| Compound | Space group | System | Theory | Remark | Result |
|---|---|---|---|---|---|
| AlSc2In2N5 | R3m | on the lattice of Y2Sc2AlN5 | PET-OMat-S (machine-learned potential) | - | lowest zone-center optical phonon frequency (negative if imaginary) 75.40 cm-1 |
| Tl2H2I3Br | Fmm2 | +1% biaxial strain in the (001) plane, other dimensions held | DFT (PBEsol) | - | lowest zone-center optical phonon frequency (negative if imaginary) 18.88 cm-1 |
| ordered AlP0.8Sb0.2 | R3m | - | r2SCAN meta-GGA | - | lowest zone-center optical phonon frequency (negative if imaginary) 53.68 cm-1; lattice thermal conductivity at 300 K, averaged over x, y and z 36.77 W m-1 K-1; κ_L perpendicular to c at 300 K 48.63 W m-1 K-1; directionally averaged lattice thermal conductivity at 300 K without isotope scattering 37.08 W m-1 K-1 |
| SnSH2 | Cm | - | r2SCAN+rVV10 | doubtful: it relaxed to a cell whose proportions differ from the given one's by over 8% | lowest zone-center optical phonon frequency (negative if imaginary) 66.45 cm-1 |